DFT results

formula	symmetry	method	result
(100) HfBe surface	Pm-3m, no. 221	r2SCAN+rVV10	surface energy σ 2.87 J/m2
H|Ge1Si1|H at +1% strain with 16.5×10¹² holes per cm²	-	VASP (PBE, rigid bands)	Stark contribution to the band-gap shift 27 meV